Calculated properties

YBi (yttrium bismuthide) in #194 (element: Y) was studied in PBEsol, harmonic, where its PBEsol rms displacement of Y along one axis at 298 K equals 0.092 Å.